When kesterite CZGeS is calculated with hybrid DFT (HSE06), the net moment is 0.0 μB per atom.